Simulation summary

According to r2SCAN+rVV10, the band of the Mg-O stretch of OH2 bonded to Mg (one mode per cell) at the reacting site before the step Mg-O-H* + Hf(NMe2)4 → Mg-O-Hf(NMe2)3* + HNMe2 (earlier: MgCp2 binds at O-H and loses Cp as CpH, then H2O replaces the grafted group's Cp with OH, releasing CpH) on α-cristobalite SiO2(101) with 4.9 single silanols per nm² (1.6 nm² cell) (remark: such values missed their lab check in r2SCAN+rVV10; other bonds also changed, which the equation doesn't show; less sure, as it couples to atoms that were held) has a band position (harmonic approximation) of 444 cm-1 and a harmonic frequency of the deuterated isotopologue (D replacing H) of 433 cm-1.
According to r2SCAN+rVV10, the band of the antisymmetric deformation of CH3 bonded to Si (6 modes per cell) at the reacting site after the step N-H* + SiMe3(NMe2) → N-SiMe3* + HNMe2 on β-Si<sub>3</sub>N<sub>4</sub>(10-10) with surface densities of 4.5 nm⁻² for NH<sub>2</sub> and 4.5 nm⁻² for NH (simulation cell of 1.3 nm²) (remark: such values missed their lab check in r2SCAN+rVV10; the product may have lower forms) has a mean harmonic wavenumber weighted by IR intensity of 1456 cm-1 and a harmonic frequency of the deuterated isotopologue (D replacing H) of 1050 cm-1.
At the PBEsol level, the band of the symmetric Hf-F stretch of F bonded to two Hf (mixed with the Hf-F stretch of F bonded to Hf and Mo; one mode per cell) at the reacting site after the step MoF6 → MoF5* + F* on bare monoclinic HfO2(-111) (1.3 nm² cell) (remark: such values missed their lab check in r2SCAN+rVV10; other bonds also changed, which the equation doesn't show; the product may have lower forms; less sure, as it couples to atoms that were held) shows a band position (harmonic approximation) of 426 cm-1.
According to PBEsol, the band of the antisymmetric deformation of SiH3 bonded to Si (4 modes per cell) at the reacting site after the step Si2H6(g) → SiH3* + SiH3* (at two neighbouring top atoms (bare Si and bare Si)) on Si(111) surface with all other sites capped by H (simulation cell of 1.2 nm²) (remark: the product may have lower forms) has a mean harmonic wavenumber weighted by IR intensity of 880 cm-1.